First-principles data

At the PET-OMat-S (machine-learned potential) level, neutral H_i in PtAu3 [C2/m] (32-atom cell, Pt-rich) shows a defect formation energy of 0.44 eV.

At the DFT-r2SCAN level, a neutral Cu vacancy in Y2NiCuC [P4/mmm] (30-atom cell, from the pure elements) shows a defect formation energy of 0.45 eV.

According to SevenNet-l3i5 (machine-learned potential), a neutral H interstitial in BaOsBiO6 [P312] (27-atom cell, from the pure elements) has a defect formation energy of 1.82 eV.

At the r²SCAN+D3(BJ) level, neutral V_S in LuSBr [Pmmn] (24-atom cell, from the pure elements) shows a defect formation energy of 5.31 eV.

At the DFT-PBEsol level, a neutral Ge interstitial in Sn4Ge3Si9 [Pm] (32-atom cell, from the pure elements) (remark: doubtful) shows a defect formation energy of 2.47 eV.

According to DFT-PBEsol, neutral Al_Ni in TiRuNiAl [F-43m] (32-atom cell, from the pure elements) has a defect formation energy of 0.68 eV.

At the DFT-r2SCAN level, a neutral S vacancy in In2S [R-3m] (24-atom cell, In-rich) (remark: doubtful: it includes the strain energy of another functional's geometry) shows a defect formation energy of 0.58 eV.

At the PET-MAD-S 1.6 (machine-learned potential) level, neutral V_Hf in Hf2TiGe2 [P4/mbm] (30-atom cell, from the pure elements) shows a defect formation energy of 2.86 eV.

According to PET-OMat-S (machine-learned potential), neutral V_Se (site 2 of 5) in ordered PbCd3Se2.5Te1.5 [P1] (32-atom cell, from the pure elements) has a defect formation energy of 2.34 eV.

According to rVV10, a neutral S vacancy (site 6 of 10) in TaMo4S10 [Cm] (30-atom cell, from the pure elements) has a defect formation energy of 3.01 eV.

According to r²SCAN+SOC, neutral Ru_i in Ca2RuIr3Si4 [P-4m2] (40-atom cell, from the pure elements) (remark: doubtful: it includes the strain energy of another functional's geometry) has a defect formation energy of 3.03 eV.

According to DFT-HSE06, neutral V_Br in a sheet of YBr3 (32-atom cell, Br-rich) (remark: doubtful: it includes the strain energy of another functional's geometry) has a defect formation energy of 4.53 eV.

According to DFT-PBEsol, neutral N_i in HfN [P63/mmc] (36-atom cell, N-rich) has a defect formation energy of 3.00 eV.

At the optPBE-vdW level, neutral Hf_Pd (site 3 of 4) in LaHf2Pd9 [P4/mmm] (24-atom cell, from the pure elements) (remark: doubtful: it includes the strain energy of another functional's geometry) shows a defect formation energy of 2.46 eV.

At the N12 level, neutral V_C in RbTlC2O6 [R-3] (30-atom cell, from the pure elements) (remark: doubtful: it includes the strain energy of another functional's geometry) shows a defect formation energy of 6.11 eV.

At the DFT-PBEsol level, neutral V_Mo (site 3 of 8) in Mo8P5 [Pm] (26-atom cell, Mo-rich) shows a defect formation energy of 1.90 eV.

At the r²SCAN+SOC level, neutral V_Rh in a sheet of Nb2RhS6 (45-atom cell, from the pure elements) shows a defect formation energy of 3.16 eV.

According to DFT-r2SCAN, neutral V_Ge (site 1 of 3) in La2Pt3InGe4 [P-4m2] (30-atom cell, from the pure elements) has a defect formation energy of 1.43 eV.

According to PET-OMAD-S (machine-learned potential), neutral Pd_Au in Pd2AuZn3 [P4/mmm] (24-atom cell, from the pure elements) has a defect formation energy of -0.75 eV.

At the DFT (LDA) level, neutral V_Sc (site 1 of 2) in Sc4InBiN2 [P-6m2] (32-atom cell, from the pure elements) (remark: doubtful: it includes the strain energy of another functional's geometry) shows a defect formation energy of 2.97 eV.

At the r²SCAN+SOC level, a neutral As-on-Nb antisite (site 3 of 5) in TaNb5As2P4 [P1] (48-atom cell, from the pure elements) (remark: doubtful: it includes the strain energy of another functional's geometry) shows a defect formation energy of 4.31 eV.

According to DFT-PBEsol, neutral B_i in Al2B4N5As [R3] (48-atom cell, from the pure elements) has a defect formation energy of 2.25 eV.

According to DFT-r2SCAN, neutral N_i in Mg2Au4AgZn [P4/mmm] (32-atom cell, from the pure elements) (remark: doubtful) has a defect formation energy of 2.05 eV.

At the PET-MAD-S 1.6 (machine-learned potential) level, neutral V_Nb in NbWGe2Si2 [P4mm] (24-atom cell, from the pure elements) shows a defect formation energy of 4.01 eV.